When the first intermediate in the aqueous cleavage of the Si-O bond of Si(OH)2F-OSi(OH)3 (a cluster model of SiO2) by H3PO4 with H3O⁺ (3 further explicit waters, etchant at 1 mol/L, its parts already together, associative path; at this point: adduct) is calculated with ωB97M-V/SMD//B3LYP-D4, the Wiberg bond order between the central Si and the leaving O is 0.66, the net atomic charge of the silicon centre from intrinsic atomic orbitals is 1.94 e and the IAO-derived partial atomic charge on the O being displaced is -1.02 e. When the reaction CH3CH(CH2)NC(CH3)NCH(CH3)CH3* → CH3CH(CH3)NC(CH3)NC(CH2)CH3* + H* on Al-terminated θ-CuAl2(001) is calculated with RPBE//rev-vdW-DF2 (remark: not checked against measurements), the reaction energy E_rxn, non-interacting separate adsorbates is 0.76 eV. We ran HSE06+rVV10 on r²SCAN+rVV10 geometries on single Nb atom on freestanding 1H-MoS2 monolayer with an S divacancy formed by removing the top and bottom S atoms of one column (remark: the same calculation in r2SCAN+rVV10 missed its lab check) and found that its binding energy at the most stable site, relative to the free atom (positive = bound) is 5.84 eV, its transition-state energy relative to the isolated atom, for passage through the sheet is -2.43 eV, its most favourable site energy, adatom on the perfect sheet taken as zero is -3.15 eV and its transition-state energy of through-layer migration, adatom on the pristine layer as reference is 0.26 eV. When the oxidation of the Ga–As bond in the GaAs cluster model Ga(OH)2(H2O)-AsH2 by H2O2 in aqueous solution (1 further explicit water, etchant at 1 mol/L, multistep oxidation) is calculated with ωB97M-V/SMD//B3LYP-D4 (remark: this method missed its lab check; the change with temperature is unreliable; B3LYP-D4 and ωB97M-V disagree, so the saddle may be misplaced; probably too high, as this functional overestimates saddles with a long O-O bond; the metal has fewer neighbors than in many solids, so may react far more easily than its film; the metal may hold too few waters; ωB97M-V's barriers on metals are below measured ones), the ΔG‡(80 °C, largest rise from reactants or any earlier minimum) is 126.8 kJ/mol and the log10 of the per-bond transition state theory rate in s⁻¹ at 80 °C in 1 M etchant is -5.9. When heavily molybdenum-doped In2O3 (Ia-3) with 6.25% indium-site substitution (1.9×10²¹ cm⁻³) (periodic array of neutral dopants, site beside 6 O, at the undoped r2SCAN lattice, site symmetry -3, no spin-orbit coupling) is calculated with HSE06 on r²SCAN geometries (remark: not checked against measurements; another form is close in energy, and other methods may prefer it; one dopant per cell can't show mixed charge states), the number of mobile carriers per dopant in the bands of the host is 0.00. When the reaction ScCpCl* → ScCl* + (Cp)* on Sc/Si-terminated ScSi(010) (axes c < a < b) is calculated with RPBE//rev-vdW-DF2 (remark: the program warned about an electronic state; a much lower path may exist), the barrier height from the adsorbed reactant to the transition state is 1.52 eV. We ran RPBE ΔSCF on r²SCAN+rVV10 geometries on a Cl atom (bonded to 3 Ir of the surface) of reacted ClF3 (split into Cl (on Ir) and 3 × F (on Ir)) on pristine Ir(111) (coverage 0.98 per nm²) (remark: not checked against measurements; other products may be lower) and found that its chlorine 2p3/2 core-electron binding energy shift (ΔCEBE) from Cl bonded to 3 F in gaseous ClF3, after addition of the work function of the surface without adsorbate is -8.30 eV. When one Pd atom on free-standing monolayer 1H-MoS2 with a 21.8° tilt boundary of pentagons and heptagons, with Mo-Mo bonds (where it lands) is calculated with r²SCAN+rVV10, the QB(Pd) is -0.10 e, the local magnetic moment on the Pd atom from Hirshfeld partitioning is 0.00 μB, the net spin magnetization is 0 μB, the shortest Pd–S interatomic distance is 2.30 Å and the shortest Pd–Mo interatomic distance is 2.62 Å.